Compound & Symmetry & Method & Modulus of rigidity [GPa] & E-modulus [GPa] \\
\hline
silver sesquioxide & Fdd2, #43 & r2SCAN meta-GGA & 39 & 102 \\